Simulation summary

According to SevenNet-0 (machine-learned potential), Mg2Ge2AsP3 [C2] has an isotropic shear modulus μ (Hill approximation) of 19.20 GPa, an E_Hill of 51.95 GPa, a highest zone-center phonon frequency of the computed cell of 339.1 cm⁻¹, a formation energy referenced to the I4̄2d phases of MgGeP₂ and MgGeAs₂ of -5.691 meV/atom, a polycrystalline Poisson's ratio ν (Hill average) of 0.353 and a longitudinal sound speed in the polycrystalline material of 5.117 km/s. At the MACE-MPA-0 (machine-learned potential) level, Al2In2PAs2Sb [Pmm2] shows an isotropic shear modulus μ (Hill approximation) of 27.45 GPa, an E_Hill of 71.73 GPa, a highest zone-center phonon frequency of the computed cell of 356.4 cm⁻¹, a formation energy referenced to the Pmm2 phases of In₄PAs₂Sb and Al₄PAs₂Sb of 11.08 meV/atom, a polycrystalline Poisson's ratio ν (Hill average) of 0.307 and a Vickers hardness (empirical model) of 4.145 GPa.